[r2SCAN+rVV10] a-SiO2 terminated by OH at an areal density of 4.1 nm⁻², band of the antisymmetric Hf-O stretch of OH bonded to Hf (mixed with the motion of the slab's own bonds; one mode per cell) at the reacting site before the step O-H* + O-Hf(OH)3* → (O)2Hf(OH)2* + H2O (earlier: HfCl4 binds at O-H and loses Cl as HCl, then H2O replaces the grafted group's Cl with OH, releasing HCl (three times)), 1.5 nm² cell (remark: one small patch, and a learned potential made the glass): d_avg of the bonds involved in the stretching mode = 1.928 angstrom, Cartesian harmonic force constant k coupling the two atoms along their bond = 23.4 eV/Å²